First-principles data

C2SiZr (space group R3m) | PBEsol | E_form -0.03 eV per atom
CoPt2Sc (space group P4/mmm) | SevenNet-l3i5 (machine-learned potential) | E_form -0.81 eV per atom